Formula & Symmetry & Method & Result \\
\hline
Sr5Mo2P7 & P-1 & r2SCAN + spin-orbit coupling & valence-band spin-splitting energy 0.00 meV; valence-band spin-splitting constant 0.00 eV Å; spin splitting ΔCB 0.00 meV; coefficient α of the linear-in-k spin splitting in the conduction band 0.00 eV Å \\
trigonal KCaSbCl₆ & #149 & r2SCAN shifted to the HSE06 gap + spin-orbit coupling & index of refraction at 589 nm for light polarized perpendicular to the c-axis 1.91; refractive index n in the crystallographic c direction at λ = 589 nm 1.88 \\
monoclinic Zr₂Rh₂Ga₃ & #12 & r2SCAN & E_f -0.80 eV atom⁻¹ \\
NaGeBr3 & R3c & r2SCAN+rVV10 & E_f -1.04 eV atom⁻¹ \\
monoclinic HfZrCoSi₂ & #12 & r2SCAN & Si 3p orbital occupancy per atom 3.0; band center ε_3p − EF of occupied Si states -3.70 eV \\
monoclinic Cs₂RbKV₂O₇ & #12 & r2SCAN shifted to the HSE06 gap & principal index of refraction at λ = 589 nm with vibration direction 35° from c 1.74; RI at 589 nm (along b) 1.83; RI at 589 nm (vibration direction 22° from a) 1.84 \\
monoclinic LiAgF₂ & #12 & HSE06 & calculated VBM–CBM gap 3.36 eV \\
trigonal NiTeSe & #156 & r2SCAN+rVV10 & reflectivity at 450 nm 59 %; reflectivity at 550 nm 69 %; reflectivity at 633 nm 67 %; reflectivity at 650 nm 67 % \\